DFT results

1. Cl-terminated α-cristobalite SiO2(101) (4.9 Cl/nm²), tetrakis(ethylmethylamido)hafnium adsorbed, 1.63 nm² cell: r2SCAN+rVV10 (remark: not checked against measurements) E_ads of the molecule (negative = bound) -0.70 eV
2. chlorinated monoclinic HfO2(-111), with 2.3 terminal Cl and 6.9 bridging Cl per nm², RuO4 adsorbed, 1.31 nm² cell: r2SCAN+rVV10 (remark: not checked against measurements; includes the strain of a crowded layer) E_ads of the molecule (negative = bound) -0.37 eV
3. bare (100) face of TiN, tricarbonyl(cycloheptatriene)molybdenum adsorbed on a full inhibitor layer of acetylacetone (enol) (bound by Hacac → C5H7O2* + ½ H2; 3.4 per nm²), less one molecule per cell,, 1.78 nm² cell: r2SCAN+rVV10 (remark: not checked against measurements) E_ads of the molecule (negative = bound) -0.83 eV
4. Cu(111) (clean surface), hydridodimethylaluminium adsorbed on a full inhibitor layer of butanethiol (bound by BuSH → C4H9S* + ½ H2; 6.1 per nm²), 1.48 nm² cell: optB88-vdW//r2SCAN+rVV10 (remark: not checked against measurements) E_ads of the molecule (negative = bound) -0.43 eV
5. W(110) (clean surface), bis(cyclopentadienyl)dihydridomolybdenum adsorbed on a full inhibitor layer of aniline (bound by aniline → C6H6N* + ½ H2; 2.7 per nm²), less one molecule per cell,, 1.48 nm² cell: optB88-vdW//r2SCAN+rVV10 (remark: not checked against measurements) E_ads of the molecule (negative = bound) -1.56 eV
6. Ru(0001) (clean surface), tetrakis(dimethylamido)hafnium adsorbed on a full inhibitor layer of phenol (bound by phenol → C6H5O* + ½ H2; 2.5 per nm²), 1.57 nm² cell: optB88-vdW//r2SCAN+rVV10 (remark: not checked against measurements) E_ads of the molecule (negative = bound) -1.03 eV